| formula | case | theory | remark | result |
|---|---|---|---|---|
| clean Cu(111) + 13.7 N/nm² | recoil ejection of N from the surface, 6.271 eV N recoil perpendicular to and away from the surface, outermost site, 4 N–Cu surface bonds, cell area 0.66 nm², 0 K, one run | r2SCAN molecular dynamics | may be off, as the trajectory didn't conserve energy well | force on N at 5.93 fs (positive back toward the surface) 3.19 eV/Å; force on N at 12.76 fs (positive back toward the surface) 3.75 eV/Å; force on N at 20.07 fs (positive back toward the surface) 3.10 eV/Å; force on N at 32.52 fs (positive back toward the surface) 1.10 eV/Å; force on N at 48.82 fs (positive back toward the surface) 0.45 eV/Å; force on N at 71.28 fs (positive back toward the surface) 0.12 eV/Å |
| initially bare cubic TaN(100), then modified (added O: 5.2 per nm²) | recoil ejection of N from the surface, kick along the outward normal to the N atom, which has 3 N-Ta bonds to the surface and lies 0.81 Å below the highest atom, 0.77 nm² cell at 0 K, one trajectory after a recoil of 10.39 eV | r2SCAN molecular dynamics | - | force on N at 4.62 fs (positive back toward the surface) 4.93 eV/Å; force on N at 9.91 fs (positive back toward the surface) 5.74 eV/Å; force on N at 15.34 fs (positive back toward the surface) 2.99 eV/Å; force on N at 23.05 fs (positive back toward the surface) 2.03 eV/Å; force on N at 33.39 fs (positive back toward the surface) 1.43 eV/Å; force on N at 43.34 fs (positive back toward the surface) 0.88 eV/Å |